DFT results

Crystal & Space group & System & expt. & Functional & Remark & Result \\
\hline
GeS$_2$ & I$\bar{4}$2d, no. 122 & Te replacing S, 1/32 substitution & undoped GeS2 (phase not stated): band gap = 3.4 eV & hybrid DFT (HSE06) & - & calculated maximum bandgap in the neighbourhood of the Fermi energy 3.043 eV; calculated electronic gap between occupied and empty levels 3.043 eV \\
Ba$_2$SrLaRuZnO$_8$ & Amm2, no. 38 & - & - & DFT (r2SCAN) & doubtful & hole eff. mass (directional harmonic avg.) 1.987 m_0 \\
W & Pm$\bar{3}$n, no. 223 & (311) slab, film thickness 5.9 Å & W (Im-3m): mean surface energy = 2.8 J/m² (crystal-vapor) & HSE03 & doubtful: it includes the strain energy of another functional's geometry & surface energy 4.0 J/m² \\
Mg$_2$ZnTe$_3$ & Cc, no. 9 & (010) slab, film thickness 20.1 Å & - & TPSS & - & calculated bandgap energy 2.3 eV \\
matlockite-type BaFI & P4/nmm & (100) surface, 9.2 Å film & - & PBEsol+D3 & - & calculated bandgap energy 4.2 eV \\
Ti$_2$TaFe & P4/mmm, no. 123 & - & - & PET-OMat-S (machine-learned potential) & - & E$_{form}$ -0.2 eV per atom \\
WCo$_2$Al & P4/mmm, no. 123 & - & - & PBEsol+DMFT & - & largest paramagnetic-state d-shell local moment at long times 0.153 μ_B; maximum equal-time d-shell moment 1.391 μ_B; quasi-particle mass in units of the bare band mass 1.335 \\
Mg5Rh6Te & Cmmm & - & - & DFT (PBEsol) & - & calculated bandgap energy 0.0 eV \\
Ta$_4$Nb$_5$ & I4/mmm, no. 139 & (100) slab, film thickness 14.7 Å & - & DFT (r2SCAN) & - & calculated bandgap energy 0.0 eV \\
ZrTi$_3$W$_2$Si$_4$ & Amm2, no. 38 & - & - & DFT (PBEsol) & - & E$_{form}$ -0.7 eV per atom \\
MgZnGaPN$_4$ & Pc, no. 7 & - & - & r²SCAN+D3(BJ)-ATM & - & E$_{form}$ -0.8 eV per atom \\
Sc3TlB & Pm-3m & neutral Tl-on-Sc antisite, 35-atom cell & - & hybrid DFT (HSE06) & - & density of states within about 0.4 eV of the Fermi energy 0.490 states/eV per atom \\
monoclinic HfO2 & P21/c & (110) surface, 7.2 Å film & - & hybrid DFT (HSE06) & - & nearest-neighbor distance averaged over all atoms 2.011 Å; film thickness measured between the outermost atomic centers 5.672 Å; minimum nearest-neighbour distance 1.928 Å \\
NbNi$_2$Al & P4/mmm, no. 123 & (110) slab, film thickness 5.9 Å & - & PBEsol+DMFT & - & largest paramagnetic-state d-shell local moment at long times 0.170 μ_B; maximum equal-time d-shell moment 1.795 μ_B; quasi-particle mass in units of the bare band mass 1.249 \\
W6Mo & Fmmm & Ta substituting for Mo, 14.3% Ta & - & DFT (r2SCAN) & - & density of states within about 0.4 eV of the Fermi energy 0.426 states/eV per atom \\
wurtzite ZnSe & P63mc & Ta substituting for Zn, 1 in 24 & - & r²SCAN+D3(BJ)-ATM & doubtful & substitutional energy 3.6 eV \\
Hf$_3$VCo$_4$Si$_4$ & Pm, no. 6 & - & - & DFT (PBEsol) & - & E$_{form}$ -0.8 eV per atom \\
Fe$_4$Ni$_3$ & R3m, no. 160 & - & - & DFT (r2SCAN) & - & density of states within about 0.2 eV of the Fermi energy 0.874 states/eV per atom; near-E$_F$ spin polarization -69.51 %; highest spin moment of any atom 2.940 μ_B \\
Mn$_3$Ge & P6$_3$/mmc, no. 194 & (10$\bar{1}$1) slab, film thickness 6.0 Å & - & DFT (PBEsol) & doubtful & density of states within about 0.2 eV of the Fermi energy 0.974 states/eV per atom; near-E$_F$ spin polarization 27.82 %; highest spin moment of any atom 2.876 μ_B \\
Cd4Zn2Se5Te & P3m1 & Br substituting for Se (site 2 of 5), 1 in 15 & - & hybrid DFT (HSE06) & - & substitutional energy 1.1 eV \\
Na$_2$HgSnSe$_4$ & I$\bar{4}$, no. 82 & - & - & DFT (PBEsol) & - & calculated maximum bandgap in the neighbourhood of the Fermi energy 1.028 eV; calculated electronic gap between occupied and empty levels 1.028 eV \\
Pb$_2$Sn$_2$S$_3$Se & P4mm, no. 99 & neutral Se-on-S antisite (site 1 of 3), cell size N$_{atoms}$ = 32 & - & HISS & doubtful: the cells may differ in a second way, such as a distortion that only some of them made, so their differences needn't come from the stated change & calculated maximum bandgap in the neighbourhood of the Fermi energy 0.344 eV \\
ScPdP & P-62m & (10-10) surface, 11.3 Å film & - & HISS & doubtful: it includes the strain energy of another functional's geometry & surface energy 1.8 J/m² \\
Ta$_2$Fe$_7$NiRh$_2$ & Pm, no. 6 & well-separated dopants & - & DFT (PBEsol) & - & density of states within about 0.4 eV of the Fermi energy 1.047 states/eV per atom; near-E$_F$ spin polarization -4.90 %; net spin magnetisation per cell 23.85 μ_B; highest spin moment of any atom 1.811 μ_B; defect pairing energy (negative when pairing is favourable) 0.029 eV \\
ordered TaSe$_{0.75}$S$_{1.25}$ & Cm, no. 8 & - & - & HSEsol & - & calculated bandgap energy 0.0 eV \\
HfZr$_3$Sb$_2$P$_2$ & P3m1, no. 156 & Se replacing P (next to 3 Hf and 3 Zr), 1/8 substitution & - & DFT (PBEsol) & - & density of states within about 0.4 eV of the Fermi energy 0.275 states/eV per atom \\
BiAs3Se6 & P21/m & Br substituting for Se (site 2 of 6), 1 in 24 & - & hybrid DFT (HSE06) & - & calculated maximum bandgap in the neighbourhood of the Fermi energy 0.774 eV; calculated electronic gap between occupied and empty levels 0.000 eV \\
HfAlC$_2$ & P4/mmm, no. 123 & Sn replacing Al, 1/8 substitution & - & r²SCAN+SOC & - & density of states within about 0.4 eV of the Fermi energy 0.483 states/eV per atom \\
Ca$_3$Zn$_2$Si$_4$ & C2/m, no. 12 & (010) slab, film thickness 4.1 Å & - & DFT (r2SCAN) & - & nearest-neighbor distance averaged over all atoms 2.578 Å; film thickness measured between the outermost atomic centers 3.554 Å; minimum nearest-neighbour distance 2.354 Å \\
Y$_2$Au$_2$Pb & P4$_2$/mnm, no. 136 & Sb replacing Pb, 1/8 substitution & - & hybrid DFT (HSE06) & - & density of states within about 0.4 eV of the Fermi energy 0.357 states/eV per atom \\
Pd$_6$Ag$_2$B & Fm$\bar{3}$m, no. 225 & - & - & PET-OMat-S (machine-learned potential) & - & polycrystalline longitudinal sound velocity 4.378 km s⁻¹; S-wave velocity of the polycrystalline material 2.090 km s⁻¹; θ$_D$ from elastic constants 283.4 K \\
BeZn$_3$S$_4$ & P$\bar{4}$3m, no. 215 & - & - & DFT (PBEsol) & - & Γ-point frequency of the computational cell's topmost phonon branch 505.7 1/cm; Poisson's ratio (Hill) 0.291; polycrystalline longitudinal sound velocity 5.937 km s⁻¹; S-wave velocity of the polycrystalline material 3.220 km s⁻¹; θ$_D$ from elastic constants 409.4 K \\